First-principles data

## hydroxylated hexagonal La2O3(0001), with 10.0 OH per nm², reaction OH* + MeSO3H → O3SMe* + H2O (surface group's replacement), 1.20 nm² cell
HSE06-D3(BJ)//r2SCAN+rVV10 results
remark: not checked against measurements
reaction energy (from the separated reactants to the separated products, at the best site found): -1.93 eV

## loss of one H atom from adsorbed NH₂NH to the Rh(111) surface, leaving NHNH* and H*
optB88-vdW//rev-vdW-DF2 results
remark: not checked against measurements
reaction energy (each species adsorbed separately): 0.30 eV

## α-cristobalite SiO2(101) with 4.9 single silanols per nm², reaction O-SiH2(NHtBu)* + NH3 → O-SiH2(NH2)* + tBuNH2 (co-reactant's ligand exchange; following O-H* + SiH2(NHtBu)2 → O-SiH2(NHtBu)* + tBuNH2; the grafted Si is bonded to one O of the surface), 1.63 nm² cell
r2SCAN+rVV10 results
remark: not checked against measurements; the by-product is still bonded
reaction energy (from the separated reactants to the adsorbed products, before desorption): -0.02 eV
desorption energy of the gaseous product: 0.44 eV

## reaction Mo((CH3)3CN)2Cl2* → Mo(CH3C(CH2)(CH3)N)((CH3)3CN)Cl2* + H* on Mo(110)
r2SCAN+rVV10//rev-vdW-DF2 results
remark: this method puts whole depositions too far uphill
reaction energy (each species adsorbed separately): -0.90 eV

## CCN* → C2* + N* on the Si-terminated C54-TiSi₂(111) surface
r2SCAN+rVV10//rev-vdW-DF2 results
remark: not checked against measurements; the surface itself rearranges
reaction energy (each species adsorbed separately): -0.17 eV

## SiH₃N(CH₃)₂(a) → N(CH₃)₂(a) + SiH₃(a) at the Si-terminated WSi₂(112) surface, tetragonal polymorph
r2SCAN+rVV10//rev-vdW-DF2 results
remark: not checked against measurements
reaction energy (each species adsorbed separately): -0.62 eV

## RuCl₂* + H* → RuCl* + HCl* on Ru(0001)
r2SCAN+rVV10//rev-vdW-DF2 results
remark: this method puts whole depositions too far uphill
reaction energy (each species adsorbed separately): 1.89 eV

## amorphous Si₃N₄ surface with 4.3 NH₂ nm⁻² and 4.3 NH nm⁻², reaction N-H* + SiH4 → N-SiH3* + H2, 1.16 nm² supercell
ωB97M-V//r2SCAN+rVV10 results
remark: not checked against measurements; its edge-sharing tetrahedra may be unusually reactive; one patch of a glass that a learned potential made; the slab has a lower form
reaction energy (from the separated reactants to the adsorbed products): -0.71 eV
reaction energy (from the separated reactants to the separated products): -0.61 eV
desorption energy of the gaseous product: 0.10 eV